an Al vacancy in the interfacial region of pseudomorphic Al0.5Ga0.5N on GaN(0001) (3.5 Å into the Al0.5Ga0.5N from interface 2, the N face, (000-1), of GaN against Al0.5Ga0.5N, at a site bonded to 4 N) was studied in DFT-HSE06 (remark: one site in one model; one charge is only metastable; the defect moves or rebonds away from this site; not converged with the cell's size; this method missed its lab check), where its vertical CTL from q = +4 to q = +3 with respect to the GaN VBM equals 0.64 eV, its lattice relaxation energy following the vertical +4 → +3 transition equals 0.74 eV and its mass-weighted atomic displacement on charge capture or emission, ΔQ (+4/+3) equals 1.9 amu^½ Å.

nitrogen on the oxygen site near the Al2O3/GaN(0001) interface (1.1 Å into the amorphous Al2O3 from interface 1, the Ga face, (0001), of GaN against Al2O3, at a site bonded to 2 Al + 1 Ga) was studied in DFT-HSE06 (remark: one site in one model; this method missed its lab check), where its vertical CTL from q = 0 to q = -1 with respect to the GaN VBM equals 2.67 eV, its lattice relaxation energy following the vertical 0 → -1 transition equals 1.04 eV, its vertical CTL from q = -1 to q = 0 with respect to the GaN VBM equals 0.62 eV, its lattice relaxation energy following the vertical -1 → 0 transition equals 1.01 eV and its mass-weighted atomic displacement on charge capture or emission, ΔQ (0/-1) equals 2.5 amu^½ Å.

oxygen vacancy (V_O) in the vicinity of the Al2SiO5/GaN(0001) interface (4.8 Å into the amorphous Al2SiO5 from interface 2, the N face, (000-1), of GaN against Al2SiO5, at a site bonded to 3 Al) was studied in DFT-HSE06 (remark: one site in one model; one charge is only metastable; includes a wider rearrangement of the stack; not converged with the cell's size; a lower structure may be missing; this method missed its lab check; includes rebonding), where its vertical CTL from q = +1 to q = +2 with respect to the GaN VBM equals 1.40 eV, its lattice relaxation energy following the vertical +1 → +2 transition equals 3.73 eV and its mass-weighted atomic displacement on charge capture or emission, ΔQ (+2/+1) equals 18.1 amu^½ Å.